First-principles data

Compound	Symmetry	Case	Functional	Remark	Defect formation energy with EF halfway between the VBM and CBM [eV]
Hf3SnO8	P2	Hf on Sn's site, in the growth that favours it most	r2SCAN with HSE06 band edges	further charges may be stable	-0.07
Pb5ZrTi4O15	No. 35	zirconium-site niobium, optimal growth conditions for forming the defect	r2SCAN with HSE06 band edges	further charges may be stable	-0.38
AgMoO2(PO4)	No. 14	silver-site cadmium, site 4e, (x, y, z) = (0.37, 0.7, 0.86), μ limit with the lowest defect E_form	r2SCAN with HSE06 band edges	further charges may be stable	0.14
Zn2SnSiN4	Pmn21	P on Si's site, in equilibrium with the phases into which the crystal would decompose	r2SCAN with HSE06 band edges	-	-0.08
Bi3Ga5O12	No. 230	bismuth-site lead, optimal growth conditions for forming the defect	r2SCAN with HSE06 band edges	-	-0.21
Sr2ZrO4	No. 55	zirconium-site niobium, optimal growth conditions for forming the defect	r2SCAN with HSE06 band edges	-	-0.99
Nb2O5	No. 1	missing oxygen atom, Wyckoff position 1a at (0.86, 0.31, 0.41), chemical potentials most favourable to the defect	r2SCAN with HSE06 band edges	further charges may be stable	-0.35
Ca2ZrTiSi2O10	No. 2	zirconium-site manganese, optimal growth conditions for forming the defect	r2SCAN with HSE06 band edges	further charges may be stable	0.54
Ga4SiO8	No. 12	gallium-site manganese, 4i site, fractional coordinates 0.46, 0, 0.28, growth regime where this defect forms most readily	r2SCAN with HSE06 band edges	further charges may be stable	1.32
rhombohedral BaTiO3	-	titanium-site niobium, optimal growth conditions for forming the defect	r2SCAN with HSE06 band edges	further charges may be stable	-1.27
Ba2PtZrO6	No. 225	platinum-site terbium, optimal growth conditions for forming the defect	r2SCAN with HSE06 band edges	further charges may be stable	0.49
β-HfMo2O8	C2/c	Fe on Hf's site, in the growth that favours it most	r2SCAN with HSE06 band edges	-	1.84
inverse spinel Zn2SnO4	No. 74	tin-site aluminum, optimal growth conditions for forming the defect	r2SCAN with HSE06 band edges	further charges may be stable	1.29
WO3	P21/c	H on O's site, site 4e at 0.04 0.54 0.28, in the growth that favours it most	r2SCAN with HSE06 band edges	further charges may be stable	0.70
SrNb4O11	No. 182	missing oxygen atom, 12i site, fractional coordinates 0.06, 0.44, 0.65, growth regime where this defect forms most readily	r2SCAN with HSE06 band edges	further charges may be stable	-1.38
Cd2OSe	I-42d	interstitial H, in the growth that favours it most	r2SCAN with HSE06 band edges	-	-0.26
trirutile ZnSb2O6	-	antimony-site tungsten, optimal growth conditions for forming the defect	r2SCAN with HSE06 band edges	further charges may be stable	-0.73
fergusonite LaNbO4	-	niobium interstitial, optimal growth conditions for forming the defect	r2SCAN with HSE06 band edges	-	-0.16
Sr3Al3Ge2SbO14	P321	As on Ge's site, in the growth that favours it most	r2SCAN with HSE06 band edges	-	-0.03
BaY2O4	No. 62	barium interstitial, optimal growth conditions for forming the defect	r2SCAN with HSE06 band edges	-	3.53
wadsleyite (Mg2SiO4)	Imma	Al on Mg's site, site 8g at 0.25 0.63 0.25, in the growth that favours it most	r2SCAN with HSE06 band edges	further charges may be stable	-0.23
AgIn(SO4)2	No. 12	missing oxygen atom, 4i site, fractional coordinates 0.27, 0, 0.11, growth regime where this defect forms most readily	r2SCAN with HSE06 band edges	further charges may be stable	1.03
Al4TiO8	No. 12	aluminum on the titanium site, optimal growth conditions for forming the defect	r2SCAN with HSE06 band edges	further charges may be stable	0.74
Ba2CaTeO6	No. 225	barium-site potassium, optimal growth conditions for forming the defect	r2SCAN with HSE06 band edges	further charges may be stable	-0.75